Simulation summary

r²SCAN gives a neutral Nb-on-Zr antisite in ZrTiNbN3 in I4mm, No. 107 (30-atom cell, μi = μi(pure element)) a defect formation energy of 1.5 eV.
HSE gives a neutral vanadium-on-Ti antisite in TiV3 in Fm-3m, No. 225 (32-atom supercell, V-rich conditions) (remark: doubtful: it includes the strain energy of another functional's geometry) a defect formation energy of -0.2 eV.
optPBE-vdW predicts that a neutral Ba vacancy (site 1 of 2) in Ba3ScNb2O9 in P-3m1, No. 164 (30-atom cell, μi = μi(pure element)) (remark: doubtful: it includes the strain energy of another functional's geometry) has a defect formation energy of 3.5 eV.
MACE-MPA-0 (machine-learned potential) gives a neutral Zr vacancy (site 2 of 5) in HfZr12Al3 in P4/mmm, No. 123 (32-atom cell, μi = μi(pure element)) a defect formation energy of 2.1 eV.